DFT results

Fe1 Ga1 Sc1 in Amm2 | r²SCAN | PDOS(EF) of scandium 3d orbitals per eV per atom of Sc 0.40 | PDOS(EF) of iron 3d orbitals per eV per atom of Fe 0.44 | PDOS(EF) of gallium 4s orbitals per eV per atom of Ga 0.018 | PDOS(EF) of gallium 4p orbitals per eV per atom of Ga 0.20
L12 Ag3Au in Pm-3m | r²SCAN | PDOS(EF) of silver 4d orbitals per eV per atom of Ag 0.040 | PDOS(EF) of gold 5d orbitals per eV per atom of Au 0.061
B2 Be1 Ir5 Mg2 in P4/mbm | r²SCAN | PDOS(EF) of iridium 5d orbitals per eV per atom of Ir 0.49 | PDOS(EF) of boron 2p orbitals per eV per atom of B 0.16
Cr1 Li2 S3 in C2/c | r²SCAN | PDOS(EF) of chromium 3d orbitals per eV per atom of Cr 0.43 | PDOS(EF) of sulfur 3p orbitals per eV per atom of S 0.32
In1 Mg2 Ru1 in Imm2 | r²SCAN | PDOS(EF) of ruthenium 4d orbitals per eV per atom of Ru 0.51 | PDOS(EF) of indium 5s orbitals per eV per atom of In 0.034 | PDOS(EF) of indium 5p orbitals per eV per atom of In 0.18
Co1 Mg1 Sc4 in F4̄3m | r²SCAN | PDOS(EF) of scandium 3d orbitals per eV per atom of Sc 1.16 | PDOS(EF) of cobalt 3d orbitals per eV per atom of Co 0.46
LaIr2Zn3 in P6/mmm | r²SCAN | PDOS(EF) of lanthanum 5d orbitals per eV per atom of La 0.49 | PDOS(EF) of lanthanum 4f orbitals per eV per atom of La 0.055 | PDOS(EF) of iridium 5d orbitals per eV per atom of Ir 0.36 | PDOS(EF) of zinc 3d orbitals per eV per atom of Zn 0.015
Bi3 Sb1 Sc4 in P2/c | r²SCAN+rVV10 | PDOS(EF) of scandium 3d orbitals per eV per atom of Sc 0.22 | PDOS(EF) of bismuth 6s orbitals per eV per atom of Bi 0.001 | PDOS(EF) of bismuth 6p orbitals per eV per atom of Bi 0.083 | PDOS(EF) of antimony 5s orbitals per eV per atom of Sb 0.001 | PDOS(EF) of antimony 5p orbitals per eV per atom of Sb 0.068
Au1 In1 Mg1 Rh1 in P4mm | r²SCAN | PDOS(EF) of rhodium 4d orbitals per eV per atom of Rh 0.55 | PDOS(EF) of gold 5d orbitals per eV per atom of Au 0.077 | PDOS(EF) of indium 5s orbitals per eV per atom of In 0.074 | PDOS(EF) of indium 5p orbitals per eV per atom of In 0.30
Cu6 Ge1 Pd2 in C2/m | r²SCAN | PDOS(EF) of palladium 4d orbitals per eV per atom of Pd 0.28 | PDOS(EF) of copper 3d orbitals per eV per atom of Cu 0.094 | PDOS(EF) of germanium 4s orbitals per eV per atom of Ge 0.070 | PDOS(EF) of germanium 4p orbitals per eV per atom of Ge 0.53
Zr6RuIr in I4/mmm | r²SCAN | PDOS(EF) of zirconium 4d orbitals per eV per atom of Zr 0.70 | PDOS(EF) of ruthenium 4d orbitals per eV per atom of Ru 0.65 | PDOS(EF) of iridium 5d orbitals per eV per atom of Ir 0.50
Co2RhGa4 in I4/mmm | r²SCAN | PDOS(EF) of cobalt 3d orbitals per eV per atom of Co 0.64 | PDOS(EF) of rhodium 4d orbitals per eV per atom of Rh 0.28 | PDOS(EF) of gallium 4s orbitals per eV per atom of Ga 0.024 | PDOS(EF) of gallium 4p orbitals per eV per atom of Ga 0.20
Gd5 P12 Ru19 in P6̄2m | r²SCAN | PDOS(EF) of gadolinium 5d orbitals per eV per atom of Gd 0.36 | PDOS(EF) of gadolinium 4f orbitals per eV per atom of Gd 0.030 | PDOS(EF) of ruthenium 4d orbitals per eV per atom of Ru 0.58 | PDOS(EF) of phosphorus 3p orbitals per eV per atom of P 0.12
Ag12 Mg1 Zn6 in R3̄ | r²SCAN | PDOS(EF) of silver 4d orbitals per eV per atom of Ag 0.036 | PDOS(EF) of zinc 3d orbitals per eV per atom of Zn 0.005
Ru3 Ta2 Ti1 in P4/mmm | r²SCAN | PDOS(EF) of titanium 3d orbitals per eV per atom of Ti 0.48 | PDOS(EF) of tantalum 5d orbitals per eV per atom of Ta 1.02 | PDOS(EF) of ruthenium 4d orbitals per eV per atom of Ru 0.63
Ag3 Ca1 Pd2 in P6/mmm | r²SCAN | PDOS(EF) of calcium 3d orbitals per eV per atom of Ca 0.19 | PDOS(EF) of palladium 4d orbitals per eV per atom of Pd 0.17 | PDOS(EF) of silver 4d orbitals per eV per atom of Ag 0.044